First-principles data

| crystal | case | theory | remark | initial-state contribution to the O 1s binding energy shift from the average over O atoms in the defect-free film [eV] | initial-state chemical shift of the O 1s XPS binding energy from the same atom's defect-free value [eV] |
|---|---|---|---|---|---|
| amorphous InGaZnO4 of low density (5.53 g/cm³) | O atom (bonded to 1 In, 2 Ga and 1 Zn; 3.85 Å from the defect) at an O vacancy (charge +2; the missing O was bonded to 1 In and 2 Ga; nearest metals In at 2.3 Å, Ga at 2.5 Å, Zn at 2.9 Å, Ga at 3.1 Å and Ga at 3.5 Å) | DFT (r2SCAN) | not checked against measurements; a learned potential made the glass; without the cell's charged background, about 0.2 eV higher per unit of positive charge; with the core hole its sign may differ | 0.42 | 0.03 |